Calculated properties

compound & symmetry & system & theory & remark & result \\
\hline
wurtzite ZnO with Se on 2.08% of the anion sites & - & stress-free, Zn48O47Se cell, uniform polarization reversal through the layered hexagonal structure & DFT (LDA) & not checked against measurements & polarization reversal barrier 134.3 meV per formula unit; energy difference between the reversed and initial states at fixed dopant positions 0.0 meV per formula unit; c-axis spontaneous polarization, half the polarization change on switching 87.4 μC cm⁻² \\
SiHCl3 adsorbed on Ru/Si-terminated CsCl-type RuSi(110) precovered with 2.1 tmm per nm² & - & 0.97 nm² cell, tmm: trimethylenemethane & RPBE//rev-vdW-DF2 & the same calculation in rev-vdW-DF2 missed its lab check on clean surfaces; it may split as it lands & surface binding energy of the adsorbate, E$_b$ (negative if bound) 0.29 eV \\
clean InN(0001)-(2×2) with In adatoms & - & reaction GeH4(g) → GeH3* + H* (dissociative adsorption; GeH3 goes to the In rest atom and H to the In adatom) at an adatom and the nearest rest atom (bare In and bare In), 1.30 nm² cell & HSE06-D3(BJ)//r²SCAN+rVV10 & not checked against measurements; its electronic state is in doubt; the path was followed in a higher electronic state & ΔE$_{rxn}$ from the separated reactants to the product -1.55 eV \\
migration of atomic phosphorus out toward the stepped (211) face of iridium & - & 1.4 P atoms/nm², from its most stable site up to 2.15 Å deep to that on the surface & RPBE on rescaled rev-vdW-DF2 geometries & not checked against measurements; a host atom moved far off its site; metastable, as a structure with a displaced host atom lies lower; the saddle leads to a state with a displaced host atom & overall energy barrier without zero-point correction 0.15 eV \\
bare (101)-oriented anatase TiO$_2$ substrate & - & ordered monolayer of the phosphonic acid C11H26NO3P (R-PO(OH)2 → RPO3H* + H*, R = 11-aminoundecyl, H* on a surface anion), 3.45 molecules per nm², 2 per cell & optB88-vdW on rev-vdW-DF2 geometries & this kind of calculation missed its lab check; such changes were mostly too negative & ΔWF upon coating (vacuum-level offset, band bending not included) -1.25 eV \\
hydroxylated α-Al$_2$O$_3$(1$\bar{1}$02) surface with 4.1 terminal and 4.1 bridging OH groups per nm² & - & surface Al atom (bonded to 6 O; 1.6 Å below the adsorbate-free surface's top heavy atom) beside reacted HF (split into F (on Al) and H (on O)), coverage 0.82 per nm² & HSE06 ΔSCF on r²SCAN+rVV10 geometries & its lab check passed, but had no case like this; its calibration, in a metal, may not carry over; other products may be lower & Al 2p3/2 core ionization energy (relative to the vacuum level of the surface with no adsorbate, calibrated using one experimental peak) 79.16 eV \\
gaseous LuBr & - & name: lutetium monobromide & binary-encounter-Bethe (BEB) theory on G0W0 levels//ωB97X-D3(BJ) & not checked against measurements & rate coefficient for ionization by electron impact (Maxwell–Boltzmann distribution, k_BT_e = 2 eV) 1.3e-15 m³/s; rate coefficient for ionization by electron impact (Maxwell–Boltzmann distribution, k_BT_e = 3 eV) 6.5e-15 m³/s; rate coefficient for ionization by electron impact (Maxwell–Boltzmann distribution, k_BT_e = 5 eV) 2.7e-14 m³/s; rate coefficient for ionization by electron impact (Maxwell–Boltzmann distribution, k_BT_e = 10 eV) 1e-13 m³/s \\
beta-Si$_3$N$_4$ & P6$_3$/m & nearest-neighbor Ge$_\text{Si}$–C$_\text{Si}$ pair, net spin 1 μB at charge -1 and 0 μB at charge -2 & r²SCAN + one-dimensional multiphonon theory with HSE06 coupling & from an extrapolated curve; other routes probably dominate; such values missed their lab check badly, and real capture can be far faster & hole capture cross section by direct multiphonon emission at 300 K for the defect in charge state -2 5e-17 cm² \\
uncovered (0001) face of cobalt & - & C atom (in C5H16NSi2; bonded to 3 H and Si; one of 5 alike) of reacted SiMe3(NHSiMe3) (split into C5H16NSi2 (on Co) and CH3 (on Co)), coverage 0.68 per nm² & RPBE ΔSCF on r²SCAN+rVV10 geometries & not checked against measurements; other products may be lower & core-level C 1s binding-energy shift (relative to C bonded to 3 H and Si in gaseous SiMe3(NHSiMe3), after adding the adsorbate-free surface's work function) -1.01 eV \\
uncovered (110) face of molybdenum & - & N atom (bonded to C and Ta, and to Mo of the surface) of intact adsorbed Ta(NtBu)(NEt2)3, coverage 0.65 per nm² & r²SCAN ΔSCF on r²SCAN+rVV10 geometries & not checked against measurements & core-level N 1s binding-energy shift (relative to N bonded to C and Ta in gaseous Ta(NtBu)(NEt2)3, after adding the adsorbate-free surface's work function) -0.06 eV; initial-state part of the N 1s shift (relative to N bonded to C and Ta in gaseous Ta(NtBu)(NEt2)3, after adding the adsorbate-free surface's work function) 2.29 eV; final-state (screening) part of the N 1s shift (relative to N bonded to C and Ta in gaseous Ta(NtBu)(NEt2)3, after adding the adsorbate-free surface's work function) -2.35 eV \\
the reaction SiHCl3* → SiHCl2* + Cl* on Ni-terminated δ-Ni2Si(100) (axes b < a < c) precovered with 22.9 Ni per nm² & - & 1.05 nm² cell & harmonic transition-state theory on optB88-vdW//rev-vdW-DF2 & the same calculation in rev-vdW-DF2 missed its lab check on clean surfaces' barriers; the saddle is mainly another motion than the bond's breaking & log10 of the reverse rate coefficient in s⁻¹ per surface site at 300 °C, for unit coverages of the reacting species -7.9; log10 of the fraction of gas-phase collisions with the surface that lead to reaction at 300 °C 0.0 \\
substoichiometric polar Pca2_1 Hf$_{0.5}$Zr$_{0.5}$O$_2$ with uncompensated oxygen vacancies occupying 3.12% of the O sublattice & - & (111) film at +2% biaxial strain, one quasi-random Hf16Zr16O62 cell, uniform polarization reversal through the tetragonal structure & r²SCAN+rVV10 & not checked against measurements; the tetragonal structure is distorted & polarization reversal barrier 53.9 meV per formula unit; energy difference between the reversed and initial states at fixed dopant positions -3.4 meV per formula unit; c-axis spontaneous polarization, half the polarization change on switching 50.2 μC cm⁻²; P$_s$ along the film normal 28.7 μC cm⁻² \\
α-cristobalite SiO2(101) with 4.9 single silanols per nm² & - & band of the O-H stretch of hydrogen-bonded OH bonded to Hf and Si (one mode per cell) at the reacting site after the step O-H* + HfI4 → O-HfI3* + HI, 1.6 nm² cell & r²SCAN+rVV10 & not checked against measurements; the product may have lower forms & I$_{IR}$ per cell (E ⊥ surface) 0.6 km/mol \\
e + ZrF$_4$(OH$_2$) → H$_2$O + ZrF$_4$+ + 2e (dissociative ionization, gas phase) & - & - & CCSD(T)//ωB97X-D3(BJ) & not checked against measurements & thermochemical threshold E$_{th}$(0 K) 14.84 eV \\
fivefold site of CrF$_3$(01$\bar{1}$2) & - & reaction Cr(NMe2)2* + F* → Cr vacancy + CrF(NMe2)2(g) at a top Cr atom (originally bonded to 5 F), 1.27 nm² cell & rev-vdW-DF2//r²SCAN+rVV10 & not checked against measurements; a state may be metastable; another spin state is close in energy; includes a rearrangement of the surface; its electronic state is in doubt & desorption energy of the etching product 4.65 eV \\
AlN:Ca,Ti (8.33 and 8.33 cat%, respectively), layered hexagonal structure with the layers fixed flat & - & clamped to the wurtzite phase's (0001) plane at +2% biaxial strain, one quasi-random Al40Ca4Ti4N48 cell & r²SCAN+rVV10 & not checked against measurements & total energy relative to the wurtzite-structure film 232.6 meV per formula unit \\
RuO4 adsorbed on Ru(10-15) precovered with 5.9 Si per nm² & - & 1.35 nm² cell & r²SCAN+rVV10//rev-vdW-DF2 & the same calculation in rev-vdW-DF2 missed its lab check on clean surfaces & surface binding energy of the adsorbate, E$_b$ (negative if bound) -7.56 eV \\
GaN & - & nearest-neighbor F$_\text{i}$–Fe$_\text{Ga}$ pair, charge -1, spin 5/2, about Cs symmetry, nucleus: Ga with 4 N at 1.94 to 1.96 Å, 3.2 Å from the atom with the most spin, mean of 3 alike & DFT-HSE06 & the isotropic part lacks core polarization & principal value of A(⁶⁹Ga) closest to zero 5.50 MHz; intermediate-magnitude principal value of the ⁶⁹Ga hyperfine tensor 6.23 MHz; ⁶⁹Ga A-tensor eigenvalue of largest magnitude 8.57 MHz \\
a-InZnO (In:Zn = 5:1) & - & O atom (neighbours Zn at 2.03 Å (which has 4 O), In at 2.12 Å (5 O), In at 2.20 Å (6 O), In at 2.38 Å (5 O); 3.1 Å from the defect) at an O vacancy holding one H (charge +1; as H on metal; the missing O was bonded to 3 In; nearest metals In at 1.9 Å, In at 2.0 Å, In at 2.1 Å, In at 3.6 Å and In at 3.7 Å) & r²SCAN ΔSCF & not checked against measurements; a learned potential made the glass; without the cell's charged background, about 0.2 eV higher per unit of positive charge & O 1s core-level binding energy shift relative to the O average in the defect-free film 0.19 eV \\
low-density amorphous InGaZnO$_4$ (5.53 g/cm³) & - & Ga atom (neighbours O at 1.82, 1.83 and 1.87 Å; H at 1.64 Å; nearest metal Ga at 3.11 Å; 1.64 Å from the defect) at an O vacancy holding two H (charge 0; as two H on metals; the missing O was bonded to 3 In and 1 Ga; nearest metals Ga at 1.9 Å, In at 2.3 Å, In at 2.4 Å, In at 2.8 Å and Zn at 3.3 Å) & r²SCAN ΔSCF & not checked against measurements; a learned potential made the glass; includes a lasting rearrangement of the glass & Ga 2p core-level binding energy shift relative to the Ga average in the defect-free film -0.11 eV \\
GaAs & - & nearest-neighbor Te$_\text{As}$–O$_\text{As}$ pair, charge +1, spin 1/2, about C1 symmetry, nucleus: Te with 4 Ga at 2.67 to 2.74 Å, part of the defect, 4.58 Å from the atom with the most spin & DD-PBE0 on HSE06 geometries & this charge is never the stable one & net spin within the atom's Voronoi cell 0.011 electrons \\
a-InZnO (In:Zn = 1:5) & - & O atom (bonded to 4 Zn; 2.93 Å from the defect) at an O vacancy holding two H (charge 0; as two H on metals; the missing O was bonded to 4 Zn; nearest metals Zn at 1.9 Å, Zn at 1.9 Å, Zn at 2.3 Å, Zn at 2.4 Å and Zn at 3.1 Å) & DFT-r2SCAN & not checked against measurements; a learned potential made the glass; with the core hole its sign may differ & initial-state O 1s binding energy relative to the average for oxygen in the defect-free film 0.33 eV; ΔE$_B$(O 1s, initial state) with respect to the same site in the defect-free cell 0.36 eV \\
subsurface B_i in W(110) & - & 1.8 B atoms/nm², most stable site up to 2.15 Å deep & rev-vdW-DF2 & - & vertical position of B above the clean surface's outermost atoms -0.78 Å; shortest B–W distance 2.00 Å; partial charge on B from Bader analysis -0.95 e \\
reaction Hf(cyclo[CCHCHCHCH])Cp(NH)* → Hf(cyclo[CCHCHCHCH])(NH)* + (Cp)* on Hf/N-terminated HfN(100) & - & - & rev-vdW-DF2 & this method puts whole depositions too far uphill & Δ$_r$E for separately adsorbed species 0.63 eV \\
aqueous reaction of the HF$_2$⁻ ion with SnF$_3$-NHSn(OH)$_3$ (a model cluster for the oxidised surface of tin nitride) that breaks the Sn–N bond & - & 3 further explicit waters, etchant at 1 mol/L, a path on which the metal first binds the new group & ωB97M-V/C-PCM//B3LYP-D4 & this method missed its lab check; includes the metal's uptake of water; the metal may hold too few waters; forms with a further bridge, which can be much lower, were left out & ΔG of the reactant complex vs. separated reactants (25 °C) -182.1 kJ/mol; relative Gibbs energy of TS1 (Sn-F bond forming and H transfer, 25 °C, separated reactants taken as zero) -147.4 kJ/mol; Gibbs free energy of the first intermediate (bond intact, new non-water ligand on the metal) relative to the separated reactants at 25 °C -227.4 kJ/mol; Gibbs energy of the second transition state relative to the separated reactants (Sn-F forms, Sn-O breaks and H transfer, 25 °C) -162.1 kJ/mol; free energy of intermediate 2, with the bond unbroken and a new non-aqua ligand on the metal centre, relative to the isolated reactants at 25 °C -250.0 kJ/mol; Gibbs energy of the third transition state relative to the separated reactants (Sn-O forms, Sn-N breaks and H transfer, 25 °C) -144.5 kJ/mol \\
Si$_2$CN$_4$ & Aea2 & Cu$_\text{Si}$, with chemical potentials relative to the elements of 0 eV for Cu and -2.98 eV for Si & r²SCAN with HSE06 band edges & the host itself is unstable; the chemical potentials are unsure; an unsure finite-size correction; not checked against measurements & E$_{form}$ at the VBM (q = +3) 3.85 eV; E$_{form}$ at the VBM (q = -3) 13.47 eV \\
the second transition state in the aqueous cleavage of the Si-N bond of SiF2-NH in the ring SiF2NH(SiH2NH) (a cluster model of silicon nitride) by F⁻ & - & 3 further explicit waters, etchant at 1 mol/L, associative path; at this point: H transfer & B3LYP-D4/C-PCM & - & distance between the central Si and the leaving N 1.740 Å; magnitude of the imaginary vibrational frequency 450 cm⁻¹ \\
the aqueous cleavage of the Si-H bond of Si(SiH3)(OH)2-H (a cluster model of silicon) by HF2⁻ with NH4⁺ & - & 3 further explicit waters, etchant at 1 mol/L, its parts already together, associative path & B3LYP-D4/C-PCM & this method missed its lab check & Gibbs free energy rise ΔG (25 °C, between the two barrier-defining points of ωB97M-V) 70.3 kJ/mol \\
solid Cr(C7H9O2)3 (C7H9O2 has SMILES CC(=O)C1=C([O-])CCC1) & - & molecular crystal, space group P21/c, 4 formula units per primitive cell, hypothetical packing copied from the Al analogue & r²SCAN-D4//rev-vdW-DF2 & the same calculation in rev-vdW-DF2 missed its lab check on differences between like compounds & electronic energy change on sublimation (no vibrational terms) 175.1 kJ/mol; molar enthalpy of sublimation at T = 298 K, taken as the electronic sublimation energy minus 2RT 170.2 kJ/mol; ΔE$_{disp}$ (D4 part of the static sublimation energy) 107.3 kJ/mol \\
amorphous In-Ga oxide (In:Ga = 1:5) & - & In atom (neighbours O at 2.15, 2.16, 2.16 and 2.23 Å; H at 1.68 Å; nearest metal Ga at 2.87 Å; 1.68 Å from the defect) at an O vacancy holding one H (charge -1; as H on metal; the missing O was bonded to 1 In and 2 Ga; nearest metals Ga at 1.4 Å, Ga at 1.6 Å, In at 2.4 Å, Ga at 2.9 Å and Ga at 3.4 Å) & LAK on r²SCAN geometries & such values missed their lab check, which had only other elements; a learned potential made the glass; metals trap two of the electrons, and in HSE06 such forms are almost never as stable as charge +1 & ¹¹⁵In NQCC (C_Q) -379 MHz; η$_Q$ 0.28 \\
HfO$_2$ & Pca2$_1$ & nearest-neighbor H$_\text{i}$–C$_\text{O}$ pair, charge 0, spin 1/2, on the O site with 3 Hf at a mean 2.10 Å, about C1 symmetry, nucleus: Hf with 6 O at 2.04 to 2.22 Å, 1 C at 2.29 Å and 1 H at 2.47 Å, 2.29 Å from the atom with the most spin & DD-PBE0 on HSE06 geometries & this charge is never the stable one; the electron may be partly the host's own; the isotropic part lacks core polarization & ¹⁷⁷Hf Fermi contact hyperfine interaction 113 MHz; ¹⁷⁷Hf anisotropic hyperfine parameter b (A∥ = a + 2b) 14.7 MHz \\
Ti substituting for one Al atom in the outermost atomic layer of Al-terminated NiAl(100) & - & - & rev-vdW-DF2 & this method missed its lab check on pure metals & energy of segregation from the corresponding site 5.7 Å deep to this site (negative if favorable) -0.12 eV \\